| formula | symmetry | system | functional | remark | result |
|---|---|---|---|---|---|
| cubic Laves phase NbCo2 | - | - | AM05 | - | density of states within about 0.4 eV of the Fermi level 1.553 states/eV per atom |
| RuNi | P3m1 | Cu_Ni defect (site 3 of 4), x_Cu = 6.25% | DFT-r2SCAN | - | density of states within about 0.4 eV of the Fermi level 1.232 states/eV per atom |
| SrYMg4Pt2 | Pm | - | PET-OMat-S (machine-learned potential) | - | volume 23.3 Å³ per atom |
| TiNb2Ga4 | I4/mmm | - | DFT-PBEsol | - | density of states within about 0.4 eV of the Fermi level 0.413 states/eV per atom |
| ordered Cd0.5Hg0.5S0.5Se0.5 | P3m1 | P_S defect (next to 4 Cd), 1 out of 9 | DFT (LDA) | doubtful: it includes the strain energy of another functional's geometry | substitution energy 2.32 eV |
| B20 cobalt monosilicide | P213 | Hf_Co defect, x_Hf = 12.5% | DFT-HSE06 | - | calculated gap between filled and empty levels 0.000 eV |
| PtCdAg3 | Cm | - | DFT-r2SCAN | - | density of states within about 0.4 eV of the Fermi level 0.285 states/eV per atom; energy of mixing from PtAg4 and PtCd4 in the I4/m structure -48.06 meV/atom |
| CsZn2BO3Cl2 | R32 | F_O defect, 1 out of 12 | DFT-PBEsol | - | calculated widest gap near the Fermi level 3.712 eV; calculated gap between filled and empty levels 0.000 eV |
| Y6CoI10 | P-1 | Y_I× defect (site 3 of 5), 34 atoms per supercell | DFT-r2SCAN | - | mean outward shift of the defect site's first shell of neighbours -0.071 Å; largest shift of a host atom 0.654 Å |
| Sr2MgAg | P4/mmm | - | DFT-PBEsol | - | bulk modulus 26 GPa |
| YPtNi | P-62m | (10-10) surface, 11.7 Å film | DFT-r2SCAN | - | work function 3.33 eV |
| Y2Rh3Ge | R-3m | Ca_Y defect, 1 out of 8 | DFT-PBEsol | - | density of states within about 0.4 eV of the Fermi level 0.542 states/eV per atom |
| YbCr2Si2 | I4/mmm | Lu_Yb defect, 1 out of 5 | optB86b-vdW | 4f moments left out | density of states within about 0.4 eV of the Fermi level 0.881 states/eV per atom; spin polarisation near the Fermi level 16.31 %; net spin moment of the cell 2.274 μB; largest spin moment on one atom 0.237 μB |
| MgB | R-3m | (11-20) face, 7.8 Å thick film | DFT (LDA) | doubtful: it includes the strain energy of another functional's geometry | surface energy 1.77 J/m² |
| SrTeF6 | C2/m | - | DFT-PBEsol | - | formation energy -2.77 eV per atom |
| Ag7Au2 | C2/m | - | HISS | - | volume 17.6 Å³ per atom |
| Sn3PS4F3 | R3 | H_i× defect, 33 atoms per supercell | DFT-PBEsol | - | largest shift of a host atom 2.346 Å |
| Al3B4N7 | R3m | - | PET-OMat-S (machine-learned potential) | - | elastic constant C44 142.0 GPa; Poisson's ratio (Hill average) 0.234; Vickers hardness (empirical estimate) 25.05 GPa |
| La2TiIr4P3 | P-4m2 | Ti_Ir× defect (site 3 of 3), 30 atoms per supercell | DFT-PBEsol | - | density of states within about 0.4 eV of the Fermi level 0.635 states/eV per atom |
| MnFe2Ga | Immm | (010) face, 4.0 Å thick film | DFT-HSE06 | - | calculated band gap 0.00 eV |
| InGaAlSb3 | Amm2 | Si_Al defect, 1 out of 4 | MVS | - | density of states within about 0.4 eV of the Fermi level 0.293 states/eV per atom |
| Sr2InSn | Fm-3m | Vac_Sr× defect, supercell size: 32 atoms, reference: pure elements | DFT-r2SCAN | doubtful | formation energy 1.60 eV |
| ordered CdSe0.8Te0.2 | I-4 | (100) face, 4.9 Å thick film | r²SCAN+D3(BJ) | - | surface energy 0.63 J/m² |
| ilmenite-type zinc metagermanate | R-3 | - | DFT (LDA) | - | calculated smallest direct gap 2.724 eV |